Si(100)-(2×1):NH$_{2}$,H (one pair per dimer, NH$_{2}$ confined to one side of the dimer row), reaction Si-H* + SiMe3(NMe2) → Si-NMe2* + SiHMe3 (SiMe3(NMe2) = (dimethylamino)trimethylsilane), supercell area of 1.18 nm²; rev-vdW-DF2//r2SCAN+rVV10 (remark: r2SCAN+rVV10 missed its lab check on barriers; a higher saddle may lie on the way; an unconfirmed saddle); barrier height measured from the adsorbed state 1.46 eV; transition-state energy relative to the separated reactants 0.97 eV
otherwise uncovered germanium (001) surface with 2×1 periodicity, reaction Cl* + H* → HCl(g) (recombinative desorption) at the two atoms of one dimer (Ge-Cl and Ge-H), surface supercell of 2.56 nm²; r2SCAN+rVV10 (remark: this method missed its lab check on barriers); activation energy E$_{a}$ 1.64 eV; reverse reaction barrier relative to the adsorbed product state 0.01 eV; overall energy barrier including desorption (largest rise from any state to a later one) 1.95 eV
amorphous SiO$_{2}$ film surface with an areal OH density of 4.1/nm², reaction OH* + Hacac → acac* + H2O (Hacac = acetylacetone (enol)), supercell area of 1.45 nm²; rev-vdW-DF2//r2SCAN+rVV10 (remark: r2SCAN+rVV10 missed its lab check on barriers; a higher saddle may lie on the way; one patch of a glass that a learned potential made; the slab has a lower form); barrier height measured from the adsorbed state 1.36 eV; transition-state energy relative to the separated reactants 0.30 eV
H/Si(001)-(2×1), H-covered everywhere but the reaction site, reaction GeCl4(g) → GeCl3* + Cl* (dissociative adsorption; GeCl3 goes to the Si atom and Cl to the Ge atom) at neighbouring atoms of two dimers in one row (bare Si and bare Ge), surface supercell of 2.36 nm²; RPBE//r2SCAN+rVV10 (remark: r2SCAN+rVV10 missed its lab check on barriers; a lower path may exist); ΔE‡ (from the adsorbed state) 0.42 eV; transition-state energy relative to the separated reactants 0.64 eV; backward reaction barrier 2.52 eV; overall kinetic barrier (largest cumulative energy climb between any state and a later one) 0.64 eV
pristine amorphous HfO$_{2}$ surface, ligand transfer O* + TiF4 → O-TiF3* + F*, which hands F to a top Hf atom (originally bonded to 5 O), cell area 1.19 nm²; HSE06-D3(BJ)//r2SCAN+rVV10 (remark: not checked against measurements; a higher saddle may lie on the way; a ligand has nearly transferred in the adsorbed state; one patch of a glass that a learned potential made); barrier height measured from the adsorbed state 0.93 eV
β-Si$_{3}$N$_{4}$(0001), surface coverage 6.0 NH$_{2}$ nm⁻² and 6.0 NH nm⁻², reaction N-H* + Hf(NEt2)4 → N-Hf(NEt2)3* + HNEt2 (first ligand exchange), surface supercell of 1.50 nm²; HSE06-D3(BJ)//r2SCAN+rVV10 (remark: r2SCAN+rVV10 missed its lab check on barriers); ΔE‡ (from the adsorbed state) 1.19 eV; transition-state energy relative to the separated reactants 0.16 eV; reverse reaction barrier relative to the adsorbed product state 0.23 eV
clean GaN:Al (10$\bar{1}$0) (one Al on the closest like outermost-layer site not bonded to the site of interest), reaction NH3(g) → NH2* + H* (dissociative adsorption; NH2 goes to the Ga atom and H to the N atom) at two bonded surface atoms (bare Ga and bare N), surface supercell of 1.32 nm²; HSE06-D3(BJ)//r2SCAN+rVV10 (remark: r2SCAN+rVV10 missed its lab check on barriers; a higher saddle may lie on the way; the adsorbed state is at another site); ΔE‡ (from the adsorbed state) 1.20 eV
hydroxylated m-ZrO$_{2}$($\bar{1}$11) with 4.5 × 10¹⁴ bridging OH/cm², reaction O-H* + HfCp2Me2 → O-Hf(C5H5)Me2* + CpH (HfCp2Me2 = bis(cyclopentadienyl)dimethylhafnium), supercell area of 1.33 nm²; r2SCAN+rVV10 (remark: this method missed its lab check on barriers; a lower path may exist; includes a rearrangement of the surface); barrier height measured from the adsorbed state 0.75 eV
amorphous Al2O3 with 7.2 OH per nm², reaction O-H* + SiCl4 → O-SiCl3* + HCl, 1.11 nm² cell; HSE06-D3(BJ)//r2SCAN+rVV10 (remark: r2SCAN+rVV10 missed its lab check on barriers; a higher saddle may lie on the way; includes a surface proton's move; one patch of a glass that a learned potential made; other bonds change too; the slab has a lower form); barrier height measured from the adsorbed state 0.21 eV
a-MoO$_{3}$ with 4.1 OH/nm² (Mo native oxide model), reaction O-H* + Hf(MeCp)2Me(OMe) → O-Hf(MeCp)2(OMe)* + CH4 (Hf(MeCp)2Me(OMe) = methoxo(methyl)bis(methylcyclopentadienyl)hafnium), supercell area of 1.46 nm²; optB88-vdW//r2SCAN+rVV10 (remark: r2SCAN+rVV10 missed its lab check on barriers; a lower, reacted state exists; an electron probably moves on adsorption; from a constrained structure, not a true saddle; one patch of a glass that a learned potential made); barrier height measured from the adsorbed state 0.78 eV